Crystal & Case & Functional & Remark & Result \\
\hline
bare NiAl(110) & ordered monolayer of the sulfonic acid C6H6O3S (R-SO3H → RSO3* + ½ H2, R = phenyl), 4.33 molecules per nm², 2 per cell & BEEF-vdW on rev-vdW-DF2 geometries & this kind of calculation missed its lab check; such changes were mostly too negative & work function change upon coating -2.59 eV \\
bare (111)-oriented silver surface & ordered monolayer of the phosphonic acid C12H27O3P (R-PO(OH)2 → RPO3* + H2, R = dodecyl), surface density 3.47 molecules per nm², 1 in each cell & BEEF-vdW on rev-vdW-DF2 geometries & this kind of calculation missed its lab check; such changes were mostly too negative & work function change upon coating 0.39 eV \\
bare Ir(111) & ordered monolayer of the carboxylic acid C9H18O2 (R-COOH → RCOO* + ½ H2, R = octyl), 5.24 molecules per nm², 1 per cell & BEEF-vdW on rev-vdW-DF2 geometries & this kind of calculation missed its lab check; such changes were mostly too negative & work function change upon coating -2.10 eV \\
bare RuAl(110) & ordered monolayer of the phosphonic acid C12H11O3P (R-PO(OH)2 → RPO3H* + ½ H2, R = biphenyl-4-yl), 3.19 molecules per nm², 2 per cell & rev-vdW-DF2 & this kind of calculation missed its lab check; r2SCAN+rVV10's magnetism here may be an artefact; such changes were mostly too negative & work function change upon coating -1.68 eV \\
bare monoclinic HfO2(-111) & ordered monolayer of the carboxylic acid C8H8O2 (R-COOH → RCOO* + H*, R = benzyl, H* on a surface anion), 2.29 molecules per nm², 1 per cell & optB88-vdW on rev-vdW-DF2 geometries & this kind of calculation missed its lab check; such changes were mostly too negative & surface-dipole contribution to the work function change on coating (vacuum-level step, no band bending) -1.32 eV \\
pristine (110) surface of rutile TiO$_2$ & ordered monolayer of the thiol C10H5F17S (R-SH → RS* + H*, R = 1H,1H,2H,2H-perfluorodecyl, H* on a surface anion), surface density 2.09 molecules per nm², 2 in each cell & optB88-vdW on rev-vdW-DF2 geometries & this kind of calculation missed its lab check; sensitive to the slab's thickness; such changes were mostly too negative & surface-dipole contribution to the work function change on coating (vacuum-level step, no band bending) -0.08 eV \\
bare m-ZrO$_2$($\bar{1}$11) surface & ordered monolayer of the sulfonic acid C10H5F17O3S (R-SO3H → RSO3* + H*, R = 1H,1H,2H,2H-perfluorodecyl, H* on a surface anion), surface density 3.38 molecules per nm², 3 in each cell & optB88-vdW on rev-vdW-DF2 geometries & this kind of calculation missed its lab check; such changes were mostly too negative & surface-dipole contribution to the work function change on coating (vacuum-level step, no band bending) 0.67 eV \\
bare (100)-oriented copper surface & ordered monolayer of the sulfonic acid C6H6O3S (R-SO3H → RSO3* + ½ H2, R = phenyl), surface density 5.26 molecules per nm², 2 in each cell & rev-vdW-DF2 & this kind of calculation missed its lab check; such changes were mostly too negative & work function change upon coating -1.74 eV \\
bare (111)-oriented rhodium surface & ordered monolayer of the thiol C11H25NS (R-SH → RS* + ½ H2, R = 11-aminoundecyl), surface density 4.02 molecules per nm², 1 in each cell & optB88-vdW on rev-vdW-DF2 geometries & this kind of calculation missed its lab check; such changes were mostly too negative; noisy by about 0.05 eV & work function change upon coating -2.51 eV \\
bare ZrN(100) & ordered monolayer of the amine C18H39N (R-NH2 → RNH2*, R = octadecyl), 4.77 molecules per nm², 1 per cell & rev-vdW-DF2 & this kind of calculation missed its lab check; such changes were mostly too negative; its size may be too small, as electrons can leak through the layer & work function change upon coating -1.12 eV \\
bare (110)-oriented tungsten surface & ordered monolayer of the carboxylic acid C7HF5O2 (R-COOH → RCOO* + ½ H2, R = pentafluorophenyl), surface density 2.83 molecules per nm², 1 in each cell & rev-vdW-DF2 & this kind of calculation missed its lab check; such changes were mostly too negative; a carboxylate has bent over, and binds through its carbon too & work function change upon coating 0.09 eV \\
bare Ni(111) & ordered monolayer of the thiol C12H10S (R-SH → RS* + ½ H2, R = biphenyl-4-yl), 4.81 molecules per nm², 2 per cell & optB88-vdW on rev-vdW-DF2 geometries & this kind of calculation missed its lab check; such changes were mostly too negative; noisy by about 0.05 eV & work function change upon coating -1.97 eV \\
bare (100)-oriented TiN surface & ordered monolayer of the phosphonic acid C18H39O3P (R-PO(OH)2 → RPO3H* + ½ H2, R = octadecyl), surface density 3.2 molecules per nm², 2 in each cell & BEEF-vdW on rev-vdW-DF2 geometries & this kind of calculation missed its lab check; such changes were mostly too negative & work function change upon coating 0.44 eV \\
bare (10$\bar{1}$0)-oriented ruthenium surface & ordered monolayer of the thiol C8H18S (R-SH → RS* + ½ H2, R = octyl), surface density 4.36 molecules per nm², 1 in each cell & BEEF-vdW on rev-vdW-DF2 geometries & this kind of calculation missed its lab check; such changes were mostly too negative & work function change upon coating -0.92 eV \\
Ge(100)-(2×1), with one H on each dimer atom & ordered monolayer of the alkene C14H12 (Ge-H* + R-CH=CH2 → Ge-CH2CH2R*, R = biphenyl-4-yl), 3.13 molecules per nm², 2 per cell & BEEF-vdW on rev-vdW-DF2 geometries & this kind of calculation missed its lab check; such changes were mostly too negative & surface-dipole contribution to the work function change on coating (vacuum-level step, no band bending) -0.56 eV \\
diamond(111) fully terminated by H, one H per top-layer C atom & ordered monolayer of the alkyne C12H5F17 (C-H* + R-C≡CH → C-CH=CHR*, R = 1H,1H,2H,2H-perfluorodecyl), surface density 2.61 molecules per nm², 1 in each cell & r2SCAN+rVV10 on rev-vdW-DF2 geometries & this kind of calculation missed its lab check; such changes were mostly too negative & surface-dipole contribution to the work function change on coating (vacuum-level step, no band bending) 0.21 eV \\
pristine (10$\bar{1}$0) surface of wurtzite ZnO & ordered monolayer of the phosphonic acid C6H6F9O3P (R-PO(OH)2 → RPO3H* + H*, R = 1H,1H,2H,2H-perfluorohexyl, H* on a surface anion), surface density 1.99 molecules per nm², 1 in each cell & rev-vdW-DF2 & this kind of calculation missed its lab check; such changes were mostly too negative & surface-dipole contribution to the work function change on coating (vacuum-level step, no band bending) -0.18 eV \\
bare Pt(111) & ordered monolayer of the sulfonic acid C4H10O3S (R-SO3H → RSO3* + ½ H2, R = butyl), 5 molecules per nm², 1 per cell & optB88-vdW on rev-vdW-DF2 geometries & this kind of calculation missed its lab check; such changes were mostly too negative; noisy by about 0.05 eV; includes a rearrangement of the surface & work function change upon coating -2.41 eV \\
bare Re(0001) & ordered monolayer of the thiol C12H26S (R-SH → RS* + ½ H2, R = dodecyl), 4.36 molecules per nm², 2 per cell & rev-vdW-DF2 & this kind of calculation missed its lab check; such changes were mostly too negative & work function change upon coating -1.66 eV \\
bare (111)-oriented gold surface & ordered monolayer of the alcohol C8H18O (R-OH → RO* + ½ H2, R = octyl), surface density 5.49 molecules per nm², 2 in each cell & r2SCAN+rVV10 on rev-vdW-DF2 geometries & this kind of calculation missed its lab check; such changes were mostly too negative; without the herringbone reconstruction & work function change upon coating -0.58 eV \\
bare (10$\bar{1}$0)-oriented GaN surface & ordered monolayer of the alcohol C4H10O (R-OH → RO* + H*, R = butyl, H* on a surface anion), surface density 3.04 molecules per nm², 1 in each cell & rev-vdW-DF2 & this kind of calculation missed its lab check; such changes were mostly too negative & surface-dipole contribution to the work function change on coating (vacuum-level step, no band bending) -0.36 eV \\
bare Al(111) & ordered monolayer of the carboxylic acid C13H23F3O2 (R-COOH → RCOO* + ½ H2, R = 12,12,12-trifluorododecyl), 4.15 molecules per nm², 2 per cell & r2SCAN+rVV10 on rev-vdW-DF2 geometries & this kind of calculation missed its lab check; such changes were mostly too negative; a thicker slab binds a little more weakly & work function change upon coating -0.40 eV \\
alpha-phase Al$_2$O$_3$ with a clean exposed (1$\bar{1}$02) plane & ordered monolayer of the alcohol C12H26O (R-OH → RO* + H*, R = dodecyl, H* on a surface anion), surface density 4.11 molecules per nm², 1 in each cell & rev-vdW-DF2 & this kind of calculation missed its lab check; such changes were mostly too negative & surface-dipole contribution to the work function change on coating (vacuum-level step, no band bending) -0.51 eV \\
bare (110)-oriented tantalum surface & ordered monolayer of the thiol C11H24S (R-SH → RS* + ½ H2, R = undecyl), surface density 4.35 molecules per nm², 1 in each cell & optB88-vdW on rev-vdW-DF2 geometries & this kind of calculation missed its lab check; such changes were mostly too negative; noisy by about 0.05 eV & work function change upon coating -2.32 eV \\